Compound & Symmetry & Case & Method & Remark & Result \\
\hline
CaZrPbO$_5$ & P$\bar{1}$, No. 2 & uniaxial strain ε = -1.2% along [100] & r²SCAN & - & energy relative to the unstrained structure 0.886 meV atom⁻¹; longitudinal stress in uniaxial tension (+) or compression (−) -1.669 GPa \\
KLi$_3$AgNBr$_2$ & R3m, No. 160 & - & r²SCAN & doubtful: the cell and its end members may not have kept one structure & energy relative to the composition-weighted average of KLi$_4$NBr$_2$ and KAg$_4$NBr$_2$ in their R$\bar{3}$m forms -37.73 meV atom⁻¹ \\
MgCrO4 & Cmcm & - & r²SCAN & - & isotropic shear modulus μ (Hill approximation) 48.10 GPa; Young's modulus (Voigt–Reuss–Hill average) 118.3 GPa; Voigt-Reuss-Hill Poisson ratio ν$_{VRH}$ 0.230; isotropic aggregate V$_P$ 6.525 km/s; isotropic aggregate V$_S$ 3.865 km/s; Debye temperature Θ$_D$ from the average sound velocity 555.8 K \\
Na$_2$LaBiS$_4$ & P2/m, No. 10 & - & r²SCAN & - & ΔE$_f$ -1.5 eV/atom \\
CaCuF$_6$ & R$\bar{3}$, No. 148 & - & PBEsol & - & spin polarization near the Fermi level 99.97 %; elastic stiffness coefficient c$_{11}$ 28.88 GPa; elastic stiffness coefficient c$_{12}$ 6.00 GPa; elastic stiffness coefficient c$_{13}$ 19.16 GPa; elastic stiffness coefficient c$_{33}$ 58.32 GPa; elastic stiffness coefficient c$_{44}$ 26.36 GPa \\
In$_3$TiAl$_2$Sb$_6$ & Pmm2, No. 25 & - & SevenNet-0 (machine-learned potential) & - & V/N 33 A^3/atom \\
AlNiCu & Imma, No. 74 & - & PBEsol & - & bulk elastic modulus 164 GPa \\
Zr$_2$TiTe$_6$ & R$\bar{3}$, No. 148 & - & r2SCAN+rVV10 & - & electronic density of states near the Fermi level (within about 0.2 eV) 0.332 states/eV per atom \\